Computed values

Task: estimate the r2SCAN meta-GGA result for trigonal Sc₂Au₄ZnAl(011̄3) surface (space group P3̄m1).
Answer: vacuum work function 4.15 eV

Task: estimate the r2SCAN+rVV10 result for NiAs-type CrSe(213̄0) surface.
Answer: vacuum work function 4.49 eV

Task: estimate the r2SCAN meta-GGA result for tetragonal Mn₂FeCuN(111) surface (space group P4/mmm).
Answer: vacuum work function 4.97 eV

Task: estimate the r2SCAN meta-GGA result for orthorhombic ReCoB(011) surface (space group Pnma) (non-spin-polarized).
Answer: vacuum work function 5.20 eV

Task: estimate the r2SCAN meta-GGA result for orthorhombic BaB₂C₄(100) surface (space group Ama2).
Answer: vacuum work function 2.06 eV

Q: What does r2SCAN meta-GGA give for the (011) surface of FeCo3 (space group Immm)?
A: The vacuum work function is 4.45 eV.

Q: What does r2SCAN meta-GGA give for orthorhombic Hf₂Se₃(013) surface (space group Fddd)?
A: The vacuum work function is 3.75 eV.

Task: estimate the r2SCAN meta-GGA result for monoclinic MgSi(101) surface (space group P2₁/m).
Answer: vacuum work function 3.16 eV

Q: What does r2SCAN meta-GGA give for the (210) surface of CoRhIn2 (space group Fm-3m)?
A: The vacuum work function is 4.33 eV.

Q: What does r2SCAN meta-GGA give for the (110) surface of Fe2TiAl (space group Fm-3m)?
A: The vacuum work function is 4.49 eV.

Task: estimate the r2SCAN meta-GGA result for the (210) surface of SrPtH3 (space group Pm-3m).
Answer: vacuum work function 3.34 eV

Q: What does r2SCAN meta-GGA give for tetragonal MnPdPt(116) surface (space group I4/mmm)?
A: The vacuum work function is 4.85 eV.

Task: estimate the GGA-PBEsol result for monoclinic LuCoC(210) surface (space group P2₁/c) (non-spin-polarized).
Answer: vacuum work function 2.68 eV

Q: What does r2SCAN meta-GGA give for monoclinic Mo₂O₃(102̄) surface (space group P2₁/m)?
A: The vacuum work function is 5.41 eV.

Task: estimate the r2SCAN meta-GGA result for hexagonal ErNi₄B(101̄1) surface (space group P6/mmm) (non-spin-polarized).
Answer: vacuum work function 3.85 eV

Task: estimate the DFT-LDA result for the (11-20) surface of FeRh3Bi12 (space group R-3) (no spin).
Answer: vacuum work function 4.34 eV

Q: What does r2SCAN meta-GGA give for trigonal SrSi₈(011̄1) surface (space group P3̄m1)?
A: The vacuum work function is 4.42 eV.

Q: What does r2SCAN meta-GGA give for the (110) surface of Zr2Co2In (space group P4/mbm)?
A: The vacuum work function is 4.03 eV.

Task: estimate the GGA-PBEsol result for tetragonal LaCoC(102) surface (space group P4₂/mmc) (non-spin-polarized).
Answer: vacuum work function 2.61 eV

Task: estimate the r2SCAN meta-GGA result for the (21-31) surface of Hf2Mn3Al (space group R-3m).
Answer: vacuum work function 3.74 eV

Task: estimate the r2SCAN meta-GGA result for tetragonal BaCrS₂(111) surface (space group P4/nmm).
Answer: vacuum work function 3.13 eV

Task: estimate the r2SCAN meta-GGA result for tetragonal Co₂Be(211) surface (space group I4/mcm).
Answer: vacuum work function 4.68 eV

Q: What does r2SCAN+rVV10 give for the (110) surface of HgGeSe (space group P21/m)?
A: The vacuum work function is 4.08 eV.

Task: estimate the r2SCAN meta-GGA result for tetragonal V₃Mn₂₀C₆(101) surface (space group I4/mmm).
Answer: vacuum work function 4.06 eV